Calculated properties

We ran ωB97X-D3(BJ) on the gas-phase reaction MoO₂I₂ + HN(CH₃)₂ → MoO₂(N(CH₃)₂)I + HI and found that its d(Mo–N) of the new bond in the first product is 1.89 Å, its Mo–N Mayer bond order in the first product (new bond) is 1.06, its Hirshfeld charge q(Mo) in the first product is 0.81 e, its d(H–I) of the new bond in the second product is 1.61 Å and its H-I Mayer BO (bond formed, product 2) is 0.99.
We ran ωB97X-D3(BJ) on the product complex of the gas-phase protolysis Mo((CH3)3CN)2(N(CH3)2)2 + N2H4 → Mo((CH3)3CN)2(N(CH3)2)(NH2NH) + HN(CH3)2 (singlet) and found that its r(Mo–N) of the scissile bond is 2.37 Å, its molybdenum-nitrogen bond order from Mayer analysis for the bond that the reaction breaks is 0.38, its r(H–N) of the scissile bond is 2.41 Å, its hydrogen-nitrogen bond order from Mayer analysis for the bond that the reaction breaks is 0.00, its distance between the Mo and N atoms that become bonded in the reaction is 2.05 Å and its bond order (Mayer) of the Mo–N bond formed on going from reactants to products is 0.92.
When the product complex of the gas-phase reaction Mo(N(CH3)2)4 + SiH(NH2)3 → MoH(N(CH3)2)3 + Si(NH2)3(N(CH3)2) (singlet; second reactant: a molecular model of a hydride on nitride; surface modeled: silicon nitride) is calculated with ωB97X-D3(BJ), the r(Mo–N) of the scissile bond is 3.80 Å, the molybdenum-nitrogen bond order from Mayer analysis for the bond that the reaction breaks is 0.00, the r(Si–H) of the scissile bond is 2.88 Å, the silicon-hydrogen bond order from Mayer analysis for the bond that the reaction breaks is 0.04, the distance between the Mo and H atoms that become bonded in the reaction is 1.71 Å and the bond order (Mayer) of the Mo–H bond formed on going from reactants to products is 0.93.